Q: What does ωB97M(2) with measured sublimation enthalpies give for the reaction WH2Cp2(g) + 20 N2O(g) → W(s) + 10 CO2(g) + 6 H2(g) + 20 N2(g) (remark: the same calculation in ωB97M-V missed its lab check)?
A: The reaction enthalpy at 298 K is -59.99 eV.

Task: estimate the ωB97M-V with measured sublimation enthalpies and rev-vdW-DF2's formation energy of the solid result for the reaction Mo((CH3)3CN)2(N(CH3)2)2(g) + 5 SiHCl3(g) → MoSi2(s) + 3 SiCl4(g) + 2 CH3C(CH2)CH3(g) + 4 HCN(g) + 6 H2(g) + 3 HCl(g) (remark: this method missed its lab check).
Answer: reaction enthalpy at 298 K 6.65 eV

Q: What does ωB97M(2) with measured sublimation enthalpies give for the reaction Ir(C2H4)2(acac)(g) + 7/2 O2(g) → Ir(s) + 9 CO(g) + 15/2 H2(g) (acac: acetylacetonate) (remark: the same calculation in ωB97M-V missed its lab check)?
A: The reaction enthalpy at 298 K is -6.82 eV.